{"compound": "C6H8N2O2S", "space_group": "P-1", "method": "r2SCAN+rVV10", "mean Bader basin volume (C) [Å³]": 7.2, "mean Bader basin volume (H) [Å³]": 6.2, "mean Bader basin volume (O) [Å³]": 17.9, "mean Bader basin volume (N) [Å³]": 10.1, "mean Bader basin volume (S) [Å³]": 24.9}
{"compound": "Ti5Co6Al", "space_group": "Immm", "method": "DFT (r2SCAN)", "mean Bader basin volume (Ti) [Å³]": 9.6, "mean Bader basin volume (Co) [Å³]": 16.7, "mean Bader basin volume (Al) [Å³]": 8.0}
{"compound": "V12MnAl3", "space_group": "Pmmm", "method": "DFT (r2SCAN)", "mean Bader basin volume (V) [Å³]": 13.0, "mean Bader basin volume (Mn) [Å³]": 16.1, "mean Bader basin volume (Al) [Å³]": 14.7}
{"compound": "Bi3O4Cl", "space_group": "C2/c", "method": "DFT (r2SCAN)", "mean Bader basin volume (Bi) [Å³]": 20.9, "mean Bader basin volume (O) [Å³]": 14.8, "mean Bader basin volume (Cl) [Å³]": 31.0}
{"compound": "ordered Zr0.5Ti0.5Nb", "space_group": "P4mm", "method": "DFT (r2SCAN)", "mean Bader basin volume (Zr) [Å³]": 19.4, "mean Bader basin volume (Ti) [Å³]": 15.3, "mean Bader basin volume (Nb) [Å³]": 21.1}
{"compound": "Y2ScTe", "space_group": "Amm2", "method": "r2SCAN+rVV10", "mean Bader basin volume (Y) [Å³]": 22.6, "mean Bader basin volume (Sc) [Å³]": 26.1, "mean Bader basin volume (Te) [Å³]": 38.0}
{"compound": "LaRu2Ga3", "space_group": "Cmcm", "method": "DFT (r2SCAN)", "mean Bader basin volume (La) [Å³]": 22.7, "mean Bader basin volume (Ru) [Å³]": 19.7, "mean Bader basin volume (Ga) [Å³]": 15.9}
{"compound": "Pb3Bi2F12", "space_group": "P1", "method": "DFT (r2SCAN)", "mean Bader basin volume (Pb) [Å³]": 21.0, "mean Bader basin volume (Bi) [Å³]": 17.3, "mean Bader basin volume (F) [Å³]": 13.9}
{"compound": "MgGa2", "space_group": "Cmmm", "method": "DFT (r2SCAN)", "mean Bader basin volume (Mg) [Å³]": 6.5, "mean Bader basin volume (Ga) [Å³]": 23.8}
{"compound": "Sr2AlSnS5", "space_group": "Cmc2_1", "method": "DFT (r2SCAN)", "mean Bader basin volume (Sr) [Å³]": 18.7, "mean Bader basin volume (Al) [Å³]": 5.2, "mean Bader basin volume (Sn) [Å³]": 18.7, "mean Bader basin volume (S) [Å³]": 30.6}
{"compound": "La3Co4Ga4", "space_group": "I-43m", "method": "DFT (r2SCAN)", "mean Bader basin volume (La) [Å³]": 22.9, "mean Bader basin volume (Co) [Å³]": 15.0, "mean Bader basin volume (Ga) [Å³]": 20.4}
{"compound": "CsRbPtS2", "space_group": "Imm2", "method": "r2SCAN+rVV10", "mean Bader basin volume (Cs) [Å³]": 32.9, "mean Bader basin volume (Rb) [Å³]": 26.8, "mean Bader basin volume (Pt) [Å³]": 23.5, "mean Bader basin volume (S) [Å³]": 26.4}
{"compound": "Fe3RhAs4", "space_group": "Pm", "method": "DFT (r2SCAN)", "mean Bader basin volume (Fe) [Å³]": 10.8, "mean Bader basin volume (Rh) [Å³]": 15.4, "mean Bader basin volume (As) [Å³]": 17.4}
{"compound": "ZrSnS2", "space_group": "P63/mmc", "method": "DFT (r2SCAN)", "mean Bader basin volume (Zr) [Å³]": 13.5, "mean Bader basin volume (Sn) [Å³]": 30.5, "mean Bader basin volume (S) [Å³]": 25.3}
{"compound": "La6Mg2Ag", "space_group": "C2/m", "method": "DFT (r2SCAN)", "mean Bader basin volume (La) [Å³]": 35.8, "mean Bader basin volume (Mg) [Å³]": 20.4, "mean Bader basin volume (Ag) [Å³]": 37.4}
{"compound": "C9H5ClN2OS", "space_group": "P-1", "method": "r2SCAN+rVV10", "mean Bader basin volume (C) [Å³]": 9.3, "mean Bader basin volume (H) [Å³]": 5.9, "mean Bader basin volume (O) [Å³]": 14.3, "mean Bader basin volume (N) [Å³]": 19.1, "mean Bader basin volume (S) [Å³]": 24.7, "mean Bader basin volume (Cl) [Å³]": 29.6}
{"compound": "CuAsOSe", "space_group": "P2_1", "method": "DFT (r2SCAN)", "mean Bader basin volume (Cu) [Å³]": 14.1, "mean Bader basin volume (As) [Å³]": 18.2, "mean Bader basin volume (O) [Å³]": 15.4, "mean Bader basin volume (Se) [Å³]": 26.8}
{"compound": "Hf3PdCu2Al3", "space_group": "P-62m", "method": "DFT (r2SCAN)", "mean Bader basin volume (Hf) [Å³]": 15.0, "mean Bader basin volume (Pd) [Å³]": 28.4, "mean Bader basin volume (Cu) [Å³]": 22.4, "mean Bader basin volume (Al) [Å³]": 10.1}
{"compound": "Mn3Cu4Ge2", "space_group": "P-62m", "method": "DFT (r2SCAN)", "mean Bader basin volume (Mn) [Å³]": 11.6, "mean Bader basin volume (Cu) [Å³]": 12.9, "mean Bader basin volume (Ge) [Å³]": 16.5}
{"compound": "Mg3Ga3Al", "space_group": "C2/m", "method": "DFT (r2SCAN)", "mean Bader basin volume (Mg) [Å³]": 7.5, "mean Bader basin volume (Ga) [Å³]": 33.1, "mean Bader basin volume (Al) [Å³]": 13.8}
{"compound": "Sr5Ca3Mn4Fe4O24", "space_group": "Cm", "method": "r2SCAN+U", "mean Bader basin volume (Sr) [Å³]": 14.7, "mean Bader basin volume (Ca) [Å³]": 11.5, "mean Bader basin volume (Mn) [Å³]": 6.6, "mean Bader basin volume (Fe) [Å³]": 6.6, "mean Bader basin volume (O) [Å³]": 11.7}
{"compound": "Ag3AuF12", "space_group": "P-1", "method": "DFT (r2SCAN)", "mean Bader basin volume (Ag) [Å³]": 14.4, "mean Bader basin volume (Au) [Å³]": 11.5, "mean Bader basin volume (F) [Å³]": 14.6}
{"compound": "Bi2MgHfO6", "space_group": "P2_1/c", "method": "DFT (r2SCAN)", "mean Bader basin volume (Bi) [Å³]": 17.1, "mean Bader basin volume (Mg) [Å³]": 4.8, "mean Bader basin volume (Hf) [Å³]": 9.8, "mean Bader basin volume (O) [Å³]": 13.4}
{"compound": "LaCoNi4", "space_group": "Cmmm", "method": "DFT (r2SCAN)", "mean Bader basin volume (La) [Å³]": 19.3, "mean Bader basin volume (Co) [Å³]": 12.9, "mean Bader basin volume (Ni) [Å³]": 13.3}
{"compound": "Ag2TiF6", "space_group": "P4_2/mnm", "method": "DFT (r2SCAN)", "mean Bader basin volume (Ag) [Å³]": 20.4, "mean Bader basin volume (Ti) [Å³]": 6.5, "mean Bader basin volume (F) [Å³]": 15.0}
{"compound": "MnSe2", "space_group": "R-3m", "method": "r2SCAN+rVV10", "mean Bader basin volume (Mn) [Å³]": 10.1, "mean Bader basin volume (Se) [Å³]": 27.2}
{"compound": "MoSi", "space_group": "P2_13", "method": "DFT (r2SCAN)", "mean Bader basin volume (Mo) [Å³]": 14.7, "mean Bader basin volume (Si) [Å³]": 13.9}
{"compound": "AgInI4", "space_group": "I-4", "method": "r2SCAN+rVV10", "mean Bader basin volume (Ag) [Å³]": 25.3, "mean Bader basin volume (In) [Å³]": 21.8, "mean Bader basin volume (I) [Å³]": 48.2}
{"compound": "Ba2PtIn3", "space_group": "Cm", "method": "DFT (r2SCAN)", "mean Bader basin volume (Ba) [Å³]": 29.3, "mean Bader basin volume (Pt) [Å³]": 32.5, "mean Bader basin volume (In) [Å³]": 31.0}
{"compound": "Ca7Pd2Au2", "space_group": "Imm2", "method": "DFT (r2SCAN)", "mean Bader basin volume (Ca) [Å³]": 16.6, "mean Bader basin volume (Pd) [Å³]": 47.6, "mean Bader basin volume (Au) [Å³]": 46.8}
{"compound": "ordered Ba0.5Sr0.5Ga", "space_group": "Amm2", "method": "DFT (r2SCAN)", "mean Bader basin volume (Ba) [Å³]": 33.5, "mean Bader basin volume (Sr) [Å³]": 24.9, "mean Bader basin volume (Ga) [Å³]": 38.2}
{"compound": "La2Pt3In5", "space_group": "Cmc2_1", "method": "DFT (r2SCAN)", "mean Bader basin volume (La) [Å³]": 21.9, "mean Bader basin volume (Pt) [Å³]": 26.5, "mean Bader basin volume (In) [Å³]": 21.0}